Calculated properties

At the PBEsol+D3(BJ) level, a (010)-oriented surface of Cs₂PbSbH (P2₁/m, no. 11) (film thickness 13.9 Å) shows an ionization energy of 2.23 eV.

At the HISS level, a sheet of ordered GeS₀.₅Te₀.₅ (Pmc2₁, no. 26) (number of layers: 4) (remark: doubtful) shows an ionization energy of 4.15 eV.

According to r2SCAN, a (010)-oriented surface of Na₂Li₂NpO₅ (Cm, no. 8) (film thickness 4.5 Å) has an ionization energy of 4.05 eV.

At the PBEsol level, a (110)-oriented surface of NaSnF₂Cl (P2₁/m, no. 11) (film thickness 10.0 Å) shows an ionization energy of 5.98 eV.

At the HSE06+D3 level, a sheet of MgAl2Se4 (R-3m) (2 layers) shows an ionization energy of 5.50 eV.

At the HSEsol level, the (100) surface of GaAl3BAs5 (Imm2) (7.7 Å film) shows an ionization energy of 5.44 eV.

At the r2SCAN level, the (110) surface of HgSb2 (I41/amd) (8.2 Å film) shows an ionization energy of 4.40 eV.

At the HSE06 level, a (100)-oriented surface of Tl₂ZnSnSe₄ (I4̄2m, no. 121) (film thickness 12.0 Å) shows an ionization energy of 6.20 eV.